Computed values

EuN2Sn [P3m1] (+1.6% (0001) biaxial strain) was studied in r²SCAN, where its mean Fermi speed equals 1.573 10⁵ m/s and its largest on-site spin moment equals 6.250 Bohr magnetons.
Within SCAN, In2PSb [R-3m] (remark: doubtful) is found to have a mean Fermi speed of 10.10 10⁵ m/s.
NiAl2 [P-3m1] (-2.4% uniaxial strain along [0001]) was studied in rev-vdW-DF2 (remark: doubtful), where its mean Fermi speed equals 5.892 10⁵ m/s.
Within GGA-PBEsol, NaCl-type tin arsenide (strained +1.2% in shear between [110] and [001]) is found to have a mean Fermi speed of 14.34 10⁵ m/s.
tellurium [C2/m] was studied in revPBE, where its mean Fermi speed equals 5.976 10⁵ m/s.
thallium gallium telluride [R-3m] was studied in revPBE+D3 (remark: doubtful), where its mean Fermi speed equals 6.786 10⁵ m/s.
Within r²SCAN, NiPd [Pm-3m] (pressurized to 1.5 GPa) is found to have a mean Fermi speed of 4.476 10⁵ m/s, a DOS spin polarization near E_F of -75.06 % and a largest on-site spin moment of 0.939 Bohr magnetons.
LaIn3 [Pm-3m] was studied in r²SCAN (remark: doubtful), where its mean Fermi speed equals 6.187 10⁵ m/s.